First-principles data

ScTaO4 in C2/c; TM; mean atomic volume: 11.1 Å³/atom